At the r2SCAN+SOC level, BaSr in P63/mmc (remark: doubtful) shows an average electron speed at the Fermi level of 2.299 10⁵ m/s.
At the r²SCAN level, Mg₂PdNi in No. 123 (remark: doubtful) shows an average electron speed at the Fermi level of 5.813 10⁵ m/s.
At the LDA level, Sr2CuSi in R3m (on the lattice of Sr2CuGa) (remark: doubtful) shows an average electron speed at the Fermi level of 2.407 10⁵ m/s.
At the optB88-vdW level, BaPd₂Ge in No. 166 (remark: doubtful) shows an average electron speed at the Fermi level of 5.531 10⁵ m/s.
At the HSE06 level, TaRuNiAl in F-43m shows an average electron speed at the Fermi level of 4.618 10⁵ m/s, an elastic modulus C11 of 210.3 GPa, an elastic modulus C12 of 241.0 GPa and an elastic modulus C44 of 110.3 GPa.
At the r²SCAN level, NiAs-type TiS (-2.4% (101̄0) biaxial strain, out-of-plane dimension fixed) shows an average electron speed at the Fermi level of 2.901 10⁵ m/s, an energy difference ΔE with respect to the unstrained lattice of 20.05 meV atom⁻¹ and a direction-averaged in-plane stress σ_ip (positive for tension) of -9.672 GPa.
According to optB86b-vdW, BaSrPdSi in No. 160 (remark: doubtful) has an average electron speed at the Fermi level of 2.732 10⁵ m/s.
According to HSE06, PtAu3 in C2/m (+2.4% biaxial strain in the (001) plane) has an average electron speed at the Fermi level of 10.02 10⁵ m/s, an energy difference ΔE with respect to the unstrained lattice of 5.552 meV atom⁻¹ and a direction-averaged in-plane stress σ_ip (positive for tension) of 2.240 GPa.
At the WC level, Zn₃Cd in No. 221 (remark: doubtful) shows an average electron speed at the Fermi level of 13.10 10⁵ m/s.
According to r²SCAN, ZnSn in No. 12 (remark: doubtful) has an average electron speed at the Fermi level of 13.78 10⁵ m/s.
At the r²SCAN level, W₂IrRh in No. 65 (remark: doubtful) shows an average electron speed at the Fermi level of 7.046 10⁵ m/s.
According to HSE06, MgZrNi₂ in No. 38 (remark: doubtful) has an average electron speed at the Fermi level of 3.706 10⁵ m/s.
At the r²SCAN level, Ba3La in P4/mmm shows an average electron speed at the Fermi level of 3.131 10⁵ m/s.
At the r2SCAN+D3(BJ) level, Ba₂ZnCu in No. 123 (lattice fixed to that of Ba₂AuCu) (remark: doubtful) shows an average electron speed at the Fermi level of 3.790 10⁵ m/s.
According to LDA, CdAg in No. 166 (remark: doubtful) has an average electron speed at the Fermi level of 12.97 10⁵ m/s.
At the PBEsol level, SrGa₂Bi in No. 123 (remark: doubtful) shows an average electron speed at the Fermi level of 5.886 10⁵ m/s.